First-principles data

We ran DD-PBE0 on HSE06 geometries on the Hf–C complex (Hf_Zr–C_O) in m-zirconium dioxide (charge -1, spin 1/2, on the O site with 4 Zr at a mean 2.21 Å, about C1 symmetry, nucleus: C with 3 Zr at 2.17 to 2.27 Å and 1 Hf at 2.23 Å, part of the defect and with the most spin) (remark: this charge is never the stable one) and found that its A_iso(¹³C) is 21.8 MHz, its anisotropic ¹³C HFC A_aniso (A∥ = A_iso + 2A_aniso) is 58.0 MHz and its atomic spin population (Voronoi partitioning) is 0.689 electrons. When Sb at a substitutional site (Sb_C) in diamond (carbon) (charge 0, spin 1/2, about C3v symmetry, nucleus: C with 3 C at 1.51 Å and 1 Sb at 1.89 Å, 1.89 Å from the atom with the most spin) is calculated with hybrid DFT (HSE06) (remark: the cell is far too small for this state), the A_iso(¹³C) is 45.7 MHz, the anisotropic ¹³C HFC A_aniso (A∥ = A_iso + 2A_aniso) is 0.83 MHz, the atomic spin population (Voronoi partitioning) is 0.015 electrons, the PAW-sphere s spin population of the atom is 0.006 electrons and the site-projected net spin of p character (PAW sphere) is 0.005 electrons.